Computed values

Within DFT-LDA, Mg2SnSiAs4 (space group I-4) (-2% biaxial strain in the (100) plane) is found to have a m_h* (harmonic average over directions) of 0.226 m_e, a strain-induced change in total energy of 5.083 meV per atom and an average in-plane stress (tensile positive) of -1.621 GPa.

Within SevenNet-0 (machine-learned potential), strontium orthostannate (Sr2SnO4) (space group P21/c) (uniaxial strain ε = +1.6% along [010]) is found to have an atomic volume of 17.2 A^3/atom.